Calculated properties

* La2O3(0001) [P-3m1] with a Ba3Nb2O8(0001) [R-3m] overlayer: r²SCAN+rVV10 work of interfacial separation 0.714 J/m^2, closest atomic contact across the interface 2.45 Å, interface dipole (ID) -1.86 eV
* Zr5Te6(10-10) [P-3m1] with a Pt2Si(101) [I4/mmm] overlayer: r²SCAN+rVV10 work of interfacial separation 1.93 J/m^2, closest atomic contact across the interface 2.82 Å, work function of Pt2Si minus that of Zr5Te6 0.722 eV
* Pnma LaGaO3(001) on Fd-3m Si(100), fit 4: r²SCAN+rVV10 work of interfacial separation 1.95 J/m^2, closest atomic contact across the interface 1.70 Å, interface dipole (ID) -1.94 eV
* AgCoO2(10-10) [P63/mmc] with a PtSb(10-10) [P63/mmc] overlayer: r²SCAN+rVV10 (remark: this method failed a lab check: work of separation) work of interfacial separation 0.740 J/m^2
* CaSb2O6(10-12) [P-31m] with a HfO2(010) [Pbca] overlayer: r²SCAN+rVV10 work of interfacial separation 1.65 J/m^2, closest atomic contact across the interface 1.96 Å, interface dipole (ID) -0.367 eV
* I4/mmm Sr4P2O(001) on Fm-3m BaSe(100), fit 2: r²SCAN+rVV10 work of interfacial separation 0.407 J/m^2, closest atomic contact across the interface 3.09 Å, interface dipole (ID) 0.339 eV
* AlGaAs2(112) [P-4m2] [zincblende (110)] with a Ba2MgWO6(110) [Fm-3m] overlayer: r²SCAN+rVV10 work of interfacial separation 0.970 J/m^2, closest atomic contact across the interface 1.80 Å, interface dipole (ID) -1.62 eV
* GaAs(110) [F-43m] with a Ca2AsI(10-11) [R-3m] overlayer: r²SCAN+rVV10 work of interfacial separation 0.401 J/m^2, closest atomic contact across the interface 2.70 Å, interface dipole (ID) -0.306 eV
* Y2O3(110) [Ia-3] with a ZnS(110) [F-43m] overlayer: r²SCAN+rVV10 work of interfacial separation 1.45 J/m^2, closest atomic contact across the interface 1.94 Å, interface dipole (ID) 2.52 eV
* TaNi2(110) [I4/mmm] with a HfRu(111) [Pm-3m] overlayer: r²SCAN+rVV10 work of interfacial separation 4.98 J/m^2, closest atomic contact across the interface 2.32 Å, work function of HfRu minus that of TaNi2 -0.759 eV
* YOF(0001) [R-3m] with a Cd(0001) [P63/mmc] overlayer: r²SCAN+rVV10 (remark: this method failed a lab check: work of separation) work of interfacial separation 0.368 J/m^2
* CsPbF3(110) [Pm-3m] with a Sb2Se3(100) [Pnma] overlayer: r²SCAN+rVV10 work of interfacial separation 0.267 J/m^2, closest atomic contact across the interface 2.33 Å, interface dipole (ID) 0.146 eV
* P63/mmc Mg(0001) on I-4 Ni3P(110): r²SCAN+rVV10 work of interfacial separation 2.24 J/m^2, closest atomic contact across the interface 2.42 Å, work function of Mg minus that of Ni3P -1.01 eV
* SrZnF4(101) [I41/a] with a Sn(110) [I41/amd] overlayer: r²SCAN+rVV10 (remark: this method failed a lab check: work of separation) work of interfacial separation 0.502 J/m^2
* K2PdCl6(110) [Fm-3m] with a Mg2Sn(110) [Fm-3m] overlayer: r²SCAN+rVV10 work of interfacial separation 1.48 J/m^2, closest atomic contact across the interface 2.40 Å, interface dipole (ID) -2.25 eV
* Y4C5(010) [Pbam] with a Sn(100) [I41/amd] overlayer: r²SCAN+rVV10 work of interfacial separation 1.88 J/m^2, closest atomic contact across the interface 2.27 Å, work function of Sn minus that of Y4C5 0.968 eV
* Ru(10-10) [P63/mmc] with a Co2Al9(001) [P21/c] overlayer: r²SCAN+rVV10 work of interfacial separation 4.59 J/m^2, closest atomic contact across the interface 2.38 Å, work function of Co2Al9 minus that of Ru -0.475 eV
* CaSe(100) [Fm-3m] with a ZrO2(111) [Fm-3m] overlayer: r²SCAN+rVV10 work of interfacial separation 0.646 J/m^2, closest atomic contact across the interface 2.38 Å, interface dipole (ID) 0.201 eV
* YNiBi(110) [F-43m] with a CdTe(110) [F-43m] overlayer: r²SCAN+rVV10 work of interfacial separation 1.44 J/m^2, closest atomic contact across the interface 2.63 Å, interface dipole (ID) 0.279 eV
* BaO2(110) [I4/mmm] with a Bi2Se3(0001) [R-3m] overlayer: r²SCAN+rVV10 work of interfacial separation 0.369 J/m^2, closest atomic contact across the interface 3.34 Å, interface dipole (ID) 1.45 eV
* P63mc MgTe(10-10) on Pmn21 Cu3PSe4(010): r²SCAN+rVV10 work of interfacial separation 0.423 J/m^2, closest atomic contact across the interface 2.60 Å, interface dipole (ID) 0.479 eV
* Fm-3m Au(100) on Pm-3m Mg3NF3(100): r²SCAN+rVV10 (remark: this method failed a lab check: work of separation) work of interfacial separation 1.25 J/m^2
* P21/m HfSe3(001) on F-43m InSb(110): r²SCAN+rVV10 work of interfacial separation 0.193 J/m^2, closest atomic contact across the interface 2.70 Å, interface dipole (ID) 0.954 eV
* Sb2Te3(0001) [R-3m] with a K3AuO(110) [Pm-3m] overlayer: r²SCAN+rVV10 work of interfacial separation 0.326 J/m^2, closest atomic contact across the interface 3.36 Å, interface dipole (ID) -2.40 eV
* GaSe(0001) [P-6m2] with a BeO(11-20) [P63mc] overlayer: r²SCAN+rVV10 work of interfacial separation 0.304 J/m^2, closest atomic contact across the interface 3.11 Å, interface dipole (ID) 0.0825 eV
* Ho2O2Se(0001) [P-3m1] with a ZnS(111)A [F-43m] overlayer: r²SCAN+rVV10 work of interfacial separation 1.28 J/m^2, closest atomic contact across the interface 2.05 Å, interface dipole (ID) 0.517 eV
* VIr3(100) [Pm-3m] with an YZn(100) [Pm-3m] overlayer: r²SCAN+rVV10 work of interfacial separation 4.51 J/m^2, closest atomic contact across the interface 2.55 Å, work function of YZn minus that of VIr3 -1.88 eV
* CaIr2P2(0001) [P3221] with a Pr(0001) [P63/mmc] overlayer: r²SCAN+rVV10 (remark: this method failed a lab check: work of separation) work of interfacial separation 2.87 J/m^2
* Li3P(0001) [P63/mmc] with a RbI(100) [Fm-3m] overlayer: r²SCAN+rVV10 work of interfacial separation 0.244 J/m^2, closest atomic contact across the interface 2.86 Å, interface dipole (ID) -0.328 eV
* P42/mnm SnO2(100) on Pm-3m Ca3PN(110): r²SCAN+rVV10 work of interfacial separation 1.52 J/m^2, closest atomic contact across the interface 2.31 Å, interface dipole (ID) 3.79 eV
* MgH2(101) [P42/mnm] with a Si3Ge(210) [P-4m2] [diamond structure (310)] overlayer: r²SCAN+rVV10 work of interfacial separation 1.33 J/m^2, closest atomic contact across the interface 1.52 Å, interface dipole (ID) 1.20 eV
* Mo(111) [Im-3m] with a Sb(0001) [R-3m] overlayer: r²SCAN+rVV10 work of interfacial separation 2.93 J/m^2, closest atomic contact across the interface 2.76 Å, work function of Sb minus that of Mo 0.540 eV